InGaZnO₄ quenched into the amorphous state at 3 K ps⁻¹, O atom (bonded to 2 Ga and 2 Zn; 3.17 Å from the defect) at an O vacancy with one H 2.2 Å away (charge -1; as H on metal; the missing O was bonded to 2 Ga and 1 Zn; the metals nearest to the vacant site are Ga at 1.6 Å, Ga at 1.6 Å, Zn at 2.1 Å, Ga at 3.2 Å and Zn at 3.4 Å) by r2SCAN (remark: not checked against measurements; a learned potential made the glass; metals trap two of the electrons, and in HSE06 such forms are almost never as stable as charge +1; without the cell's charged background, about 0.2 eV higher per unit of positive charge; with the core hole its sign may differ) => initial-state O 1s binding-energy shift (relative to its element's mean in the defect-free film) 0.67 eV, initial-state O 1s binding-energy shift (relative to the same atom without the defect) -0.26 eV
AlN, Ca_Al-Ti_Al associate, charge 0, atom: Ti with 4 N at 1.85 to 1.96 Å, part of the defect by r²SCAN ΔSCF (remark: such values missed their lab check, which had only other elements) => core-level Ti 2p binding-energy shift (relative to Ti on Al's site at charge +1) -0.77 eV, initial-state part of the Ti 2p shift (relative to Ti on Al's site at charge +1) -0.79 eV, final-state (screening) part of the Ti 2p shift (relative to Ti on Al's site at charge +1) 0.02 eV